cubic MgZn3Se4 (space group P-43m), O interstitial, alloy with ordered site occupancies; DD-RSH-CAM; distance from the O atom to its nearest neighbour, Se (charge +1): 1.72 Å; distance from the O atom to its nearest neighbour, Se (charge 0): 1.80 Å; distance from the O atom to its nearest neighbour, Mg (charge -2): 1.94 Å